ordered ScTe0.5S0.5 [R3m] by PET-OMAD-S (machine-learned potential) → formation energy -1.65 eV/atom
S4Se2Sn2Ta [P-3m1], Sn_i^0, 36-atom cell by HSE12s → density of states within about 0.4 eV of the Fermi level 0.211 states/eV per atom
Cu2HfSc3 [P4mm] by SevenNet-l3i5 (machine-learned potential) → volume 19.2 Å³/atom
Ba3Hf2O9Y [P-3m1], V_Ba^0 (site 2 of 2), 30-atom cell, from the pure elements by PET-OMAD-S (machine-learned potential) → formation energy 9.03 eV
ThCr2Si2-type Fe2HoSi2(100), 3.9 Å film by DFT-PBEsol → largest spin moment on one atom 3.489 μB
stannite Cu2HgSiTe4 [I-42m], Ag substituting for Cu, 1 in 8 by TM → calculated gap between filled and empty levels 0.170 eV
Sn3Ge4C [P3m1], (11-20) surface, 6.1 Å film by HISS → calculated band gap 0.00 eV
Na2LiCoH6 [Fm-3m], (110) surface, 4.9 Å film by DFT-HSE06 → electron affinity 1.68 eV
RuW8(110) [I4/mmm], 13.3 Å film by DFT (LDA) (remark: doubtful: it includes the strain energy of another functional's geometry) → surface energy 3.68 J/m2
AlB2-type zirconium diboride [P6/mmm], Sb_Zr, 6.25% Sb by DFT-HSE06 → density of states within about 0.4 eV of the Fermi level 0.092 states/eV per atom
Ga4In4Se7Te [P1], V_In^0 (site 2 of 4), 32-atom cell by rVV10 → calculated gap between filled and empty levels 0.000 eV
Ba4Ge2O [P21/m], Pb substituting for Ge (site 1 of 2), 1 in 8 by PET-OMAD-S (machine-learned potential) → substitution energy -0.05 eV